Computed values

Crystal; Space group; System; Functional; Result
Mg5CdS6; -; (010) film, about 11 Å thick ({110} on the underlying cubic axes); HSE12s; ionization potential (IP) 5.58 eV
PdPtNi3; Pm; -; DFT-r2SCAN; "mean interatomic distance between platinum and its 12 nearest neighbouring atoms 2.677 Å; mean interatomic distance between palladium and its 12 nearest neighbouring atoms 2.645 Å"
hexagonal Sb₂Te; P3̄m1, no. 164; P atom occupying a Te lattice site (6-fold site), 1 in every 12 substituted; r2SCAN+D3(BJ); "lattice constant a 4.278 Å; unit-cell edge length c 17.83 Å; average bond length at the dopant site (6 nearest neighbors) 2.996 Å; volume change per atom -1.238 %"
ordered In₀.₅Al₀.₅B₂N₃; P3m1, no. 156; Pb atom occupying an Al lattice site, 1 in every 4 substituted; DFT-r2SCAN; "lattice constant a 2.821 Å; unit-cell edge length c 14.49 Å; average bond length at the dopant site (4 nearest neighbors) 2.053 Å; volume change per atom 3.409 %"
Mg₂RhNiSb₂ (010); Ibam, no. 72; 12.4-Å-thick slab; MACE-MPA-0 (machine-learned potential); surface energy σ 0.41 J m⁻²
La₂Pt₃Ga₄Al; P4̄m2, no. 115; Hf atom occupying a La lattice site, 1 in every 8 substituted; DFT-r2SCAN; "lattice constant a 4.218 Å; unit-cell edge length c 10.85 Å; average bond length at the dopant site (16 nearest neighbors) 3.286 Å; volume change per atom -1.877 %"
ordered Fe₃Ga₀.₅Al₀.₅; P4/mmm, no. 123; Pb atom occupying an Al lattice site, 1 in every 4 substituted; DFT-r2SCAN; substitution energy E_sub 2.51 eV
La₂Zr₂O₅Te₂ (101); I4/mmm, no. 139; 8.1-Å-thick slab; DFT-r2SCAN; ionization potential (IP) 3.52 eV